Calculated properties

## pristine NiAl (110) facet, surface Ni atom (bonded to 6 Al and 4 Ni, and to Sn of the adsorbate; 0.1 Å below the adsorbate-free surface's top heavy atom) beside intact adsorbed Sn(NMe2)4, 1.08 nm⁻² coverage
r2SCAN ΔSCF on r2SCAN+rVV10 geometries results
remark: its lab check passed, but had no case like this; partly dissociated, with a bond stretched by over 18%
core-level Ni 2p3/2 binding energy (from the Fermi level, calibrated to one measured line): 853.00 eV
core-level Ni 2p3/2 binding-energy shift (relative to the substrate's own line): 0.13 eV
initial-state part of the Ni 2p3/2 shift (relative to the substrate's own line): 0.13 eV
final-state (screening) part of the Ni 2p3/2 shift (relative to the substrate's own line): 0.00 eV

## CCHC/HfSi(210) (Si termination, lattice parameters b < c < a)
optB88-vdW//rev-vdW-DF2 results
remark: the same calculation in rev-vdW-DF2 missed its lab check
formation energy (against CH4(g) and H2(g)): 4.06 eV

## pristine Ru(0001), reaction MoOF4 → MoOF3* + F*, 1.01 nm² surface unit cell
rev-vdW-DF2//r2SCAN+rVV10 results
remark: not checked against measurements
reaction energy (from the separated reactants to the adsorbed products): -1.99 eV

## VAl₃ (I4/mmm, no. 139), cleavage on the (001) plane, D022 structure, cut between atomic planes 2.06 Å apart, with Al outermost on one side and V and Al on the other
r2SCAN results
density of broken bonds: 57.1 per nm²
longitudinal elastic stiffness along the plane's normal: 287 GPa

## ZrO₂ in the polar orthorhombic Pca2_1 structure with Ta replacing 12.5% of the cations and 3.12% of the cation sites left empty for charge compensation, all stresses relaxed to zero, one SQS model Zr₂₇Ta₄O₆₄, homogeneous (not domain-wall) switching with polar and spacer layers swapped
LDA results
remark: not checked against measurements
switching barrier: 39.7 meV per formula unit
energy of the reversed state relative to the start, with the dopants left in place: 4.9 meV per formula unit
spontaneous polarization (half the charge switched along c): 56.6 μC/cm²

## cubic BAs (F-43m), interstitial Si, charge +2
r2SCAN results
distance from Si to B (the 4 nearest B): 2.08 Å
stretching force constant between Si and B (the 4 nearest B): 5.1 eV/Å²
distance from Si to As (the 6 nearest As): 2.56 Å
stretching force constant between Si and As (the 6 nearest As): 5.6 eV/Å²

## Gd-doped m-ZrO₂ (P21/c), 6.25 cat% Gd, with 1.56% compensating O vacancies, lattice-matched to the polar phase's (001) plane under -1% biaxial strain, own minimum-energy orientation, cation disorder from a single Zr₃₀Gd₂O₆₃ SQS
PBEsol results
remark: not checked against measurements
energy relative to the polar Pca21 film: -27.0 meV per formula unit

## Si (Fd-3m, no. 227), under (111)[11-2] shear, all other stress components relaxed
r2SCAN results
strain energy (at 42% shear strain): 381.1 meV/atom
strain energy (at 45.5% shear strain): 422.6 meV/atom